Calculated properties

compound & space group & system & functional & remark & substitution energy [eV] \\
\hline
Mo$_{2}$Se$_{3}$Te & P3m1 & Sb dopant on a Se site (Sb$_{\mathrm{Se}}$) (site 3 of 3), -1.5% biaxial strain in the (0001) plane, 1/12 doping & r2SCAN+D3(BJ) & doubtful: it includes the strain energy of another functional's geometry & 2.08 \\
2H-molybdenum disulfide & P6$_{3}$/mmc & P dopant on a S site (P$_{\mathrm{S}}$), +1.5% biaxial strain in the (0001) plane, 1/16 doping & PET-OMat-S+D3(BJ) (machine-learned potential) & - & 1.52 \\
Zr3TiN4 & P4/mmm & Pb substituting for Zr (site 1 of 2), under +0.75% of biaxial strain in the (001) plane, 1 in 12 & PW91 & doubtful: it includes the strain energy of another functional's geometry & 7.27 \\
Y$_{2}$BiO$_{2}$ & I4/mmm & N dopant on an O site (N$_{\mathrm{O}}$), at a (001) biaxial strain of -0.75% (ordered structure's axes), site fraction 1/10 & DFT (r2SCAN) & - & 4.29 \\